Simulation summary

| formula | symmetry | system | method | remark | result |
|---|---|---|---|---|---|
| benzene adsorbed on bare monoclinic WO3(001) | - | coverage 0.92 per nm², intact | ωB97M-V//r²SCAN+rVV10 | - | energy of adsorption, negative when adsorption is favorable -0.63 eV |
| the Σ3 (552)/(112)[1-10] asymmetric tilt grain boundary in CsCl-type RhAl | - | - | r2SCAN | - | radius of the largest sphere that contains no nucleus 2.16 Å |
| Ti adatom on freestanding pristine 1H-MoS2 monolayer, biaxially stretched by 4% | - | - | r²SCAN+rVV10 | this method missed its lab check; may not be converged | binding energy at the most stable site, relative to the free atom (positive = bound) 2.95 eV; ΔETS for atom permeation, referenced to the gas-phase atom -2.06 eV; lowest-energy-site energy with respect to bulk titanium 1.93 eV; saddle-point energy for Ti permeation through the sheet, relative to bulk Ti 2.82 eV |
| diamond cubic Si | No. 227 | Mo interstitial (Mo(i)), charge +1, spin 1/2, about C3v symmetry, nucleus: Si with 4 Si at 2.36 to 2.37 Å, 5.93 Å from the atom with the most spin, mean of 3 alike | HSE06 | sensitive to the k-mesh | Voronoi atomic spin population ρ 0.007 electrons; s contribution to the site's PAW-sphere spin magnetisation 0.001 electrons; PAW-sphere p spin population of the atom 0.003 electrons |
| the reaction CO2* → CO* + O* on Mo(110) precovered with 5.3 C per nm² | - | 1.12 nm² cell | harmonic transition-state theory on r²SCAN+rVV10//rev-vdW-DF2 | the same calculation in rev-vdW-DF2 missed its lab check on clean surfaces' barriers; the surface itself rearranges; the layer rearranges into a lower form than its reference; the layer has a lower arrangement that the search missed | log10 kb (s⁻¹ per site, unit coverages) at 300 °C -4.5 |
| gas-phase DEA reaction AlHI + e⁻ → AlI⁻ + H | - | - | B2GP-PLYP-D3(BJ)//ωB97X-D3(BJ) | not checked against measurements | thermochemical threshold at 0 K 1.10 eV |
| otherwise uncovered silicon (001) surface with 2×1 periodicity | - | reaction Cl* + H* → HCl(g) (recombinative desorption) at neighbouring atoms of two dimers in one row (Si-Cl and C-H), 2.36 nm² cell | rev-vdW-DF2//r²SCAN+rVV10 | not checked against measurements; a state with two lone dangling bonds may have a lower, spin-polarized form; other bonds change too; the surface rearranged as it relaxed | energy of reaction to the separated products 2.48 eV; reaction energy, final state = products on the surface before desorption 2.19 eV; desorption energy of the gas-phase product 0.29 eV |
| the gas-phase reaction GeH → Ge + H | - | - | a collision-limit estimate on CCSD(T)//PBE0-D3(BJ) | not checked against measurements | upper bound on log10(k∞/s⁻¹) at 200 °C -15.0; upper bound on log10(k∞/s⁻¹) at 300 °C -9.7; upper bound on log10(k∞/s⁻¹) at 400 °C -6.1 |
| an isolated pair of neutral In and Hf atoms | - | lowest electronic state found, relative to the separate atoms | scalar-relativistic Hartree-Fock | not checked against measurements; lacks spin-orbit coupling, which matters here | interatomic potential energy U(r) at r = 1.1 Å 172.5 eV; interatomic potential energy U(r) at r = 1.2 Å 114.4 eV; interatomic potential energy U(r) at r = 1.3 Å 77.01 eV; interatomic potential energy U(r) at r = 1.4 Å 52.54 eV; interatomic potential energy U(r) at r = 1.5 Å 36.32 eV; interatomic potential energy U(r) at r = 1.6 Å 25.43 eV |
| STHs (O-O peroxide defect, q = +2) in a-In-Ga-O (In/Ga = 3/1) | - | charge +2, as a peroxide ion, with O bonded to In at 2.20 Å, In at 2.58 Å, In at 2.60 Å, and O bonded to Ga at 1.85 Å, In at 2.27 Å | r2SCAN | a learned potential made the glass | length of the O-O bond 1.500 Å; ω_max of the defect (harmonic, host fixed) 851 cm-1; mean atoms-in-molecules (AIM) charge of that oxygen -0.72 e |
| reaction [Fe(NO3)2(H2O)4]⁺ + NO3⁻ ⇌ [Fe(NO3)3(H2O)2] + 2 H2O in aqueous solution | - | ligand, in any protonation state: nitrate | PBE0-D3(BJ)/SMD//B3LYP-D4 with no outer waters | the same calculation in ωB97M-V/SMD missed its lab check; the method's mean absolute error on like measurements is 8.8 log units | log stability constant (log₁₀ K) at 25 °C 5.0 |
| layered hexagonal AlN alloyed with B (4.17% of the cation sublattice), flat layers imposed | - | clamped to the wurtzite phase's (0001) plane at +2% biaxial strain, one quasi-random Al46B2N48 cell | r²SCAN+rVV10 | - | average volume per cation 18.67 Å3; lattice parameter ratio c/a 1.387; mean biaxial stress (tension positive) -17.2 GPa |
| clean (110) facet of W | - | SiH3(NSi2H6) adsorbed, 1.13 nm² cell | transition-state theory on rev-vdW-DF2//r²SCAN+rVV10 | this method missed its lab check on desorption | molecular desorption activation energy from the local Arrhenius slope at 250 °C 6.11 eV; log10[k_des,mol (s⁻¹)] at 150 °C -51.3; log10[k_des,mol (s⁻¹)] at 250 °C -37.3; log10[k_des,mol (s⁻¹)] at 350 °C -27.9; log10[k_des,mol (s⁻¹)] at 450 °C -21.1 |
| amorphous Ga2O3 | - | O atom (bonded to 3 Ga; 2.39 Å from the defect) at interstitial H (charge -1; as H on metal; nearest metals Ga at 1.6 Å, Ga at 1.9 Å, Ga at 2.8 Å, Ga at 2.9 Å and Ga at 2.9 Å) | r2SCAN | such values missed their lab check; a learned potential made the glass; usually not the lowest form at this charge | nuclear quadrupole coupling constant C_Q of ¹⁷O 5.94 MHz; quadrupolar asymmetry parameter ηQ 0.41 |
| the reactant complex of the gas-phase reaction HfCp2Cl2 + cyclo[OSiH2OSiH2OSiH2] → Hf(OSiH2OSiH2OSiH2Cl)Cp2Cl | - | singlet; second reactant: a molecular model of a siloxane ring of three Si; surface modeled: silica | ωB97X-D3(BJ) | - | r_Si–Cl (bond formed during the reaction) 3.47 Å; Si-Cl MBO (bond formed on reaction) 0.03 |
| RhSi | No. 62 | Co on the Si site (Co(Si)) | r2SCAN | not checked against measurements | ΔEf relative to the most stable Co site (Rh-rich limit set by E_f = 0 for a native defect) 0.00 eV; ΔEf relative to the most stable Co site (Si-rich limit set by E_f = 0 for a native defect) 4.56 eV; formation energy relative to the most stable Co site, at the midpoint of the chemical potential range 1.46 eV |